Computed values

| Crystal | Symmetry | Case | Functional | Remark | Result |
|---|---|---|---|---|---|
| α-cristobalite SiO2(101) with 4.9 single silanols per nm² | - | band of the antisymmetric Al-O stretch of OH bonded to Al (one mode per cell) at the reacting site before the step Al-O-H* + HfCl4 → Al-O-HfCl3* + HCl (earlier: AlMe3 monomer binds at O-H and loses Me as CH4, then H2O replaces the grafted group's Me with OH, releasing CH4 (twice)), 1.6 nm² cell | DFT-PBEsol | not checked against measurements; rough, from few k-points | IR intensity per cell summed over both in-plane directions 90 km/mol |
| cubic Al4Sb3As | #215 | Cl at the Sb position, ordered alloy | r2SCAN+rVV10 | - | Bader charge of the Cl atom in charge state +2 -0.92 e; Bader charge of the Cl atom in charge state 0 -0.96 e |
| GaN | - | F at the N position adjacent to S at the N position, M_tot = 1 μ_B at q = +2, M_tot = 0 μ_B at q = +1 | DD-r2SCAN | one charge is never the lowest (negative U); the pair isn't bound at some charges; such barriers missed their lab check, and real ones can be far lower | Marcus barrier height for electron trapping at the defect with charge +2 0.14 eV; classical barrier for hole capture at charge state +1 (configuration-coordinate diagram) 0.20 eV; Marcus barrier for hole capture in charge state +1 0.12 eV |
| cubic Ag | #225 | free-standing (111) nanofilm (thickness 0.71 nm), 3 atomic layers thick, top surface covered by an ordered chlorine overlayer at 6.9 atoms nm⁻², T = 300 K, current ∥ [10-1], from atomic-sphere projections | DFT-r2SCAN | the adsorbed atoms are so close that they probably repel and overlap | proportion of the total ballistic conductance G_bal in the chlorine adlayer 16.2 %; layer-resolved ballistic conductance fraction (layer 1 from the top) 23.3 %; layer-resolved ballistic conductance fraction (layer 2 from the top) 30.2 %; layer-resolved ballistic conductance fraction (layer 3 from the top) 30.4 % |
| monoclinic HfO2 | - | Al at the Hf position adjacent to Lu at the Hf position, charge -1, spin 1/2, about C1 symmetry, nucleus: O with 1 Al at 1.89 Å, 1 Hf at 2.14 Å and 1 Lu at 2.57 Å, with the most spin | DFT-HSE06 | this charge is never the stable one | ¹⁷O A-tensor eigenvalue of smallest magnitude 32.7 MHz; intermediate-magnitude principal value of the ¹⁷O hyperfine tensor 33.4 MHz; largest-magnitude principal value of the ¹⁷O hyperfine tensor -232 MHz; core-polarisation term of the isotropic ¹⁷O HFCC 75.7 MHz |
| AlSb | F-43m | in tension along [110], other stresses relaxed | DFT-r2SCAN | not checked against measurements | engineering tensile strain at peak stress 25 % |
| amorphous In-Ga-Zn oxide (In:Ga:Zn = 5:1:6) | - | O atom (bonded to 1 In and 3 Zn; 3.17 Å from the defect) at interstitial H (charge -1; as H on metal; nearest metals Zn at 1.7 Å, Zn at 1.8 Å, Zn at 2.9 Å, Zn at 2.9 Å and In at 3.1 Å) | LAK on r2SCAN geometries | such values missed their lab check; a learned potential made the glass; usually not the lowest form at this charge | oxygen-17 quadrupolar coupling C_Q 2.33 MHz |
| Si3Ge (P-4m2) with S on 6.25% of the Ge sites (7.5×10²⁰ cm⁻³) | - | ordered alloy, periodic array of neutral dopants, at the undoped r2SCAN lattice, site symmetry -42m | DFT-r2SCAN | not checked against measurements | ⟨dNN⟩ around S 2.465 angstrom; S displacement from the substitutional site 0.00 angstrom; mean undoped-host bond length at the substitution site 2.396 angstrom |